Simulation summary

Calculations on the reaction Ru(dmbd)(CO)3 → C9H9O3Ru* + H* (by C-H scission; Ru(dmbd)(CO)3 = tricarbonyl(2,3-dimethylbutadiene)ruthenium) on W(110) (clean surface) (1.13 nm² of surface per supercell) with RPBE//r2SCAN+rVV10 (remark: r2SCAN+rVV10 missed its lab check on barriers) yield an activation barrier (from the adsorbed state) of 0.96 eV and a transition-state energy (relative to the separated reactants) of -1.46 eV. Calculations on the reaction GeH4(g) + Cl* → GeH3* + HCl(g) (exchange with a surface group; the two bonds swap partners) at a surface Si atom on (2×1) phase of Cl-covered Si(001) (slab model with a 2.36 nm² lateral cell) with rev-vdW-DF2//r2SCAN+rVV10 (remark: not checked against measurements) yield an activation barrier (from the adsorbed state) of 1.72 eV, a transition-state energy (relative to the separated reactants) of 1.59 eV and a reverse barrier (from the adsorbed products) of 0.99 eV. With optB88-vdW//r2SCAN+rVV10, we obtain for the reaction O-H* + HfCl4 → O-HfCl3* + HCl on methylated amorphous SiO2 as a model for SiOCH, with 2.8 Si–CH3 nm⁻² and 1.4 OH nm⁻² (1.45 nm² of surface per supercell) (remark: r2SCAN+rVV10 missed its lab check on barriers; one patch of a glass that a learned potential made; the slab may have a lower form) an activation barrier (from the adsorbed state) of 0.64 eV and a transition-state energy (relative to the separated reactants) of -0.39 eV. With r2SCAN+rVV10, we obtain for the etch step *Al + *OH + HCl(g) + H2O(g) → *Al-Cl + H2O(g) + H2O(g) (HCl turning OH into H2O, with H2O as the proton's relay) on hydroxylated α-Al2O3(0001), with 15.3 bridging OH per nm² (1.37 nm² cell) (remark: not checked against measurements; a barrierless path may exist; a higher saddle may lie on the way; a lower path may exist; the saddle covers only a later part of the step; the saddle may be that of another motion) an activation barrier (from the start of the path) of 1.12 eV, a transition-state energy (relative to the separated reactants) of -0.32 eV and an overall barrier (largest rise from any state to a later one, desorption included) of 1.79 eV. With optB88-vdW//r2SCAN+rVV10, we obtain for the reaction OH* + EtOH → OEt* + H2O (EtOH = ethanol) on amorphous MoO3 with 4.1 OH per nm² (a model of molybdenum's native oxide) (1.46 nm² cell) (remark: r2SCAN+rVV10 missed its lab check on barriers; one patch of a glass that a learned potential made) an activation barrier (from the adsorbed state) of 0.94 eV and a transition-state energy (relative to the separated reactants) of -0.26 eV. With rev-vdW-DF2 on r2SCAN+rVV10 geometries, we obtain for the reaction Si-OH + NH3 → Si-NH2 + H2O of one molecule with one Si-OH bond in amorphous SiO2 with one OH group to six Si (modelled as Si36O75H6) (at one 1.61 Å bond picked for a low transition state, with the attacked Si bonded to 4 O, and the leaving O to 1 H and 1 Si at an angle of 125° to the bond) (remark: barely checked against measurements; the glass is a bond-switching model; other bonds change too; probably about 0.2 eV too low, to judge by coupled cluster on molecules; includes the molecule's move from another atom, where it may react more easily) an activation barrier (from the molecule's lowest state beside the bond) of 1.08 eV. Calculations on the reaction O-H* + TiCl4 → O-TiCl3* + HCl (first ligand exchange) on hydroxylated monoclinic ZrO2(-111), with 4.5 bridging OH per nm² (1.33 nm² cell) with HSE06-D3(BJ)//r2SCAN+rVV10 (remark: r2SCAN+rVV10 missed its lab check on barriers) yield an activation barrier (from the adsorbed state) of 0.83 eV, a transition-state energy (relative to the separated reactants) of -2.49 eV, a reverse barrier (from the adsorbed products) of 0.42 eV and an overall barrier (largest rise from any state to a later one, desorption included) of 0.90 eV. Calculations on the etch step CF4(g) → CF3 (on 1 O) + F (on 1 Hf) (CF4 breaking its C-F bond) on clean (-111)-oriented slab of monoclinic HfO2 (periodic surface cell, 1.31 nm² in area) with RPBE//r2SCAN+rVV10 (remark: not checked against measurements) yield an activation barrier (from the adsorbed state) of 1.98 eV, a transition-state energy (relative to the separated reactants) of 2.26 eV, a reverse barrier of 3.33 eV and an overall barrier (largest rise from any state to a later one) of 2.26 eV. With rev-vdW-DF2//r2SCAN+rVV10, we obtain for the etch step (*N)2(*NH)Si(CH3) + HF(g) → (*N)2SiF(CH3)···*NH2 (HF adding across the Si-N back bond (to *NH)) on β-Si3N4(0001) with NH2 and NH coverages of 6.0 and 6.0 nm⁻² (simulation box with 1.50 nm² in-plane area) (remark: r2SCAN+rVV10 missed its lab check on barriers; a higher saddle may lie on the way) an activation barrier (from the adsorbed state) of 1.38 eV, a transition-state energy (relative to the separated reactants) of 0.65 eV and a reverse barrier of 0.15 eV. With HSE06-D3(BJ)//r2SCAN+rVV10, we obtain for the reaction SiHCl2* → SiCl2* + H* (decomposition of an adsorbed fragment; the group's H moves to a surface Ge atom that is two bonds from its site, and its Si atom bonds to a surface Ge atom that is three or more bonds from its site) at the two atoms of one dimer (Ge-SiHCl2 and Ge-H) on Si(001) 2×1 surface with the first layer replaced by Ge, without co-adsorbates (slab model with a 2.36 nm² lateral cell) (remark: r2SCAN+rVV10 missed its lab check on barriers; a bare dimer is flat rather than buckled in some state; a lower path may exist; a spin crossing wasn't calculated; its electronic state is in doubt) an activation barrier of 1.68 eV and a reverse barrier (from an intermediate) of 0.49 eV. Calculations on the reaction H2 → H* + H* (on the surface's metal atoms) on bare cubic TaN(100), distorted (1.54 nm² cell) with RPBE//r2SCAN+rVV10 (remark: r2SCAN+rVV10 missed its lab check on barriers; a structure isn't fully relaxed; its electronic state is in doubt; the ideal slab's distortion is peculiar to this cell) yield an activation barrier (from the adsorbed state) of 0.42 eV and a transition-state energy (relative to the separated reactants) of 0.57 eV. Calculations on the reaction aniline → NHPh* + H* (by N-H scission, with the H going to the surface's N) on pristine (100) surface of TiN (1.16 nm² of surface per supercell) with rev-vdW-DF2//r2SCAN+rVV10 (remark: r2SCAN+rVV10 missed its lab check on barriers) yield an activation barrier (from the adsorbed state) of 0.89 eV and a transition-state energy (relative to the separated reactants) of -0.28 eV. With ωB97M-V//r2SCAN+rVV10, we obtain for the ligand transfer F* + SiCl2(CH3)2 → Cl* + SiFCl(CH3)2, which hands Cl to a top Al atom (originally bonded to 5 F) on amorphous AlF3 (1.39 nm² cell) (remark: r2SCAN+rVV10 missed its lab check on barriers; a higher saddle may lie on the way; one site of one small amorphous model; the barrier may be largely the molecule's release from another site) an activation barrier (from the adsorbed state) of 1.34 eV, a transition-state energy (relative to the separated reactants) of 0.24 eV and a reverse barrier (from the adsorbed products) of 0.84 eV. Calculations on the reaction O-H* + Mo(MeCp)(CO)2(NO) → O-Mo(CO)2(NO)* + MeCpH (Mo(MeCp)(CO)2(NO) = dicarbonyl(methylcyclopentadienyl)(nitrosyl)molybdenum) on Cu2O(100) with 5.6 bridging OH per nm² (a model of copper's native oxide) (1.43 nm² cell) with optB88-vdW//r2SCAN+rVV10 (remark: r2SCAN+rVV10 missed its lab check on barriers) yield an activation barrier (from the adsorbed state) of 1.27 eV and a transition-state energy (relative to the separated reactants) of 0.33 eV.